Computed values

Within DFT (r2SCAN), La2NiCuCd4 (Amm2) is found to have a number of electrons in occupied 3d states per Cu atom of 9.7, a centroid of the occupied Cu 3d PDOS (EF = 0) of -3.31 eV, a number of electrons in occupied 4d states per Cd atom of 9.9 and a centroid of the occupied Cd 4d PDOS (EF = 0) of -9.06 eV. Within DFT (r2SCAN), tetragonal copper nitroprusside (CuFe(NO)(CN)₅) is found to have an electron DOS mass mde of 17 m0, a Nc at 300 K of 1.8e+21 per cm³, an energy difference from the first conduction band to the next with the same spin of 0.24 eV, a hole effective mass of 40 m0, a mh* (DOS) of 13 m0 and a 300 K effective density of valence-band states NV of 1.2e+21 per cm³. Within DFT (r2SCAN), BaSm₂Ti₃O₁₀ (No. 63) is found to have a zz component of the Ba electric-field-gradient tensor in its principal axis system of -17.5 ×10²¹ V/m², an asymmetry parameter of the electric field gradient at Ba of 0.21, a Ba quadrupolar coupling constant CQ (absolute value) of 99.6 MHz and a maximum barium nuclear quadrupole resonance (NQR) frequency of 50.2 MHz. Within r2SCAN+SOC, YMgAlS₄ (No. 74) is found to have a valence-band spin splitting Δv of 0.00 meV, a VB spin-splitting coefficient α of 0.00 eV Å, a CB spin splitting of 0.00 meV and a SOC-induced spin-splitting parameter α (conduction band) of 0.00 eV Å. Within DFT (r2SCAN), ZrTiMoPt (No. 216) is found to have a formation energy from the elements of -0.60 eV per atom. RbH2PO3 (P21/c) was studied in DFT (r2SCAN), where its avg. Bader charge (Rb) equals 0.90 e, its avg. Bader charge (H) equals 0.03 e, its avg. Bader charge (P) equals 3.66 e and its avg. Bader charge (O) equals -1.54 e. Within r2SCAN+rVV10, C18H10Cl2N2 (P21/c) is found to have a first-neighbor distance r(H–N) of 1.01 Å, a first-neighbor distance r(C–H) of 1.08 Å, a first-neighbor distance r(C–N) of 1.38 Å, a nearest-neighbour C–C distance of 1.39 Å and a first-neighbor distance r(C–Cl) of 1.74 Å. Within DFT (r2SCAN), Np₂ONS (No. 156) is found to have a hull distance of 0.0 meV/atom, an E_coh of 6.38 eV per atom, a density of 10.18 g/cm3 and a formation energy per atom including spin-orbit coupling of -2.490 eV per atom. Within hybrid DFT (HSE06), Cs₂NaCu₂Cl₆ (No. 12) is found to have a calculated Eg^dir of 0.43 eV. Ca₄Mn₃RuSi₄ (No. 115) was studied in DFT (r2SCAN), where its ⟨V_Bader⟩(Ca) equals 14.9 Å³, its ⟨V_Bader⟩(Mn) equals 14.2 Å³, its ⟨V_Bader⟩(Ru) equals 21.1 Å³ and its ⟨V_Bader⟩(Si) equals 29.7 Å³. CaLa2Mg (P4mm) was studied in DFT (r2SCAN), where its ⟨V_Bader⟩(Ca) equals 20.6 Å³, its ⟨V_Bader⟩(La) equals 41.2 Å³ and its ⟨V_Bader⟩(Mg) equals 39.5 Å³. Within DFT (r2SCAN), ScMnGa (No. 74) is found to have a largest on-site spin moment (sphere-integrated) of 3.50 Bohr magnetons, an avg. spin splitting (VBM − 1 eV to VBM) of 0.202 eV, an average spin splitting within 1 eV above the conduction band minimum of 0.16 eV, a maximal spin polarization P of the charge current of 52 % and an energy of the most stable non-altermagnetic spin configuration with respect to the most stable altermagnetic one of 35 meV per magnetic atom. Within r2SCAN+rVV10, Nd₂BC (No. 12) is found to have a stiffness matrix element C46 of 0.5 GPa. Within DFT (r2SCAN), Cu₈Ge (No. 139) is found to have an electronic density of states at the Fermi level N(EF) of 0.28 per eV per atom. Within hybrid DFT (HSE06), Ba₂ZrMoO₆ (No. 139) is found to have a largest unsigned sphere-projected magnetic moment among molybdenum sites of 1.04 Bohr magnetons. Sr₂IrNbO₆ (No. 11) was studied in r2SCAN shifted to the HSE06 gap, where its calculated blueshift of the absorption onset from the bandgap equals 0.72 eV, its photon energy at which the direct absorption coefficient reaches 10 μm⁻¹ equals 3.10 eV, its α_direct at λ = 589 nm equals 0.21 per μm and its theoretical maximum power conversion efficiency of a 0.5 μm thick solar cell from direct absorption equals 9.2 %.